ωB97M(2)//PBE0-D3(BJ) gives the gas-phase reaction WOCl4(PMe3) → WOCl4 + PMe3 (remark: this method missed its lab check) a bond dissociation enthalpy at 298 K of 108.8 kJ/mol.

PBE0-D3(BJ)//ωB97X-D3(BJ) predicts that gaseous CrO2Cl⁻ (triplet, anion of: chlorodioxochromium) (remark: the singlet is spin-contaminated, so the true gap is probably about twice this) has an electronic energy of the singlet relative to the triplet of 0.35 eV.